r2SCAN+rVV10 gives the reaction acetone → C3H6O(CH3)* (in which the surface's Si-C bond parts, with what it took from the surface in brackets) on SiOCH model surface of methylated a-SiO₂ (2.8 Si-CH₃/nm², 1.4 OH/nm²) (1.45 nm² cell) (remark: this method missed its lab check on barriers; one patch of a glass that a learned potential made; the slab may have a lower form) an energy barrier with respect to the adsorbed state of 2.99 eV and an energy of the transition state with respect to the separated reactants of 2.16 eV. DFT (r2SCAN) predicts that Ru [P63/mmc] (in shear on (10-10) along [0001], other stresses relaxed) has a normal strain εn across the shear plane at γ = 14.9% of 0.2 %, a normal strain εn across the shear plane at γ = 15.8% of -0.1 % and a normal strain εn across the shear plane at γ = 17.5% of -1.0 %.